Calculated properties

N1 Ni2 Ti6 (100) in C2/m, d_slab = 15.1 Å
functional: LDA
work function: 4.56 eV

In3 La3 Ni1 Pt2 (10-10) in P-62m, d_slab = 13.1 Å
functional: r2SCAN+rVV10
work function: 2.84 eV

Au2 Ca1 Si2, slab model of the (100) surface, slab thickness of about 11 Å
functional: PBEsol
work function: 4.35 eV

Cu3Sn2Bi in P63/mmc, (10-10) surface, 7.3 Å film
functional: r2SCAN
work function: 4.42 eV

Al3 Ge2 La3 Rh1 (10-10) in P-62m, d_slab = 18.7 Å
functional: mBEEF
work function: 2.74 eV

C4 Mo1 Ti2 V1 (11-20) in R3m, d_slab = 4.5 Å
functional: HSE12s
work function: 4.18 eV

Ni3 Sc2 Y1, slab model of the (110) surface, slab thickness of about 9 Å
functional: PBEsol
work function: 3.36 eV

CdSb2 in P-3m1, (0001) surface, 5.5 Å film
functional: PBEsol
work function: 4.16 eV

Pt4 Si1 (100) in P4/nmm, d_slab = 7.9 Å
functional: PBEsol
work function: 5.35 eV

SrZn3 in Pmmn, (100) surface, 10.7 Å film
functional: LDA
work function: 3.68 eV

LaZrNi2Ge2 in P-3m1, (11-20) surface, 4.2 Å film
functional: vdW-DF-C09
work function: 3.43 eV

C1 V2 (110) in Pbcn, d_slab = 10.6 Å
functional: r2SCAN
work function: 3.08 eV

ordered Ta0.5Nb0.5W3 (010) in Imm2, d_slab = 11.2 Å
functional: PBEsol
work function: 4.79 eV

O1 Si1 Ti3 (110) in Cmcm, d_slab = 6.0 Å
functional: r2SCAN
work function: 3.55 eV

Zr4AuGe in P4/mcc, (101) surface, 6.3 Å film
functional: PBEsol
work function: 3.63 eV

Cu1 In2 Pd3 (101) in P4/mmm, d_slab = 9.2 Å
functional: r2SCAN+SOC
work function: 4.27 eV

Au2 In1 Sn1 (100) in Pmmn, d_slab = 8.5 Å
functional: PBEsol
work function: 4.45 eV

Bi1 Te1 U1 (001) in P4/nmm, d_slab = 8.9 Å
functional: LDA
work function: 4.30 eV

YNiAl3 in Pnma, (001) surface, 10.6 Å film
functional: r2SCAN
work function: 2.91 eV

MnP-type zirconium monotelluride (110) in Pnma, d_slab = 10.0 Å
functional: HSE06
work function: 3.78 eV

Au6 Cu7 (10-11) in R-3m, d_slab = 12.6 Å
functional: HSE06
work function: 4.57 eV

Ba1 Rh2 Zn1 (11-20) in R3m, d_slab = 10.9 Å
functional: r2SCAN
work function: 3.19 eV

HfAgZn, (10-10) film, about 13 Å thick (on the ordered crystal's own axes), with Cd for the outermost Ag
functional: r2SCAN
work function: 4.32 eV

Pt1 Si2 V2 (100) in P4/mbm, d_slab = 6.2 Å
functional: PBEsol
work function: 4.18 eV

Ti2Co3Si in P63/mmc, (10-10) surface, 12.4 Å film
functional: r2SCAN+rVV10
work function: 4.30 eV

Al2 Co1 Ru2 (001) in I4/mmm, d_slab = 21.1 Å
functional: LDA
work function: 3.40 eV

Ca3 Ge2 La1 (110) in Pmc21, d_slab = 12.7 Å
functional: vdW-DF2
work function: 2.82 eV

Ag1 Ga2 Sc8 (110) in C2/m, d_slab = 4.4 Å
functional: PBEsol
work function: 3.16 eV

nickel germanide (10-10) in P6/mmm, d_slab = 14.3 Å
functional: r2SCAN
work function: 4.67 eV

Nb1 Si1 Ta1 (110) in Fmmm, d_slab = 8.8 Å
functional: vdW-DF2
work function: 4.28 eV

TaTe2Br2 in C2/m, (110) surface, 11.1 Å film
functional: HSE06
work function: 5.29 eV

ordered Ba2.5Ca0.5Mg2 (101) in P4/mmm, d_slab = 4.2 Å
functional: LDA
work function: 1.37 eV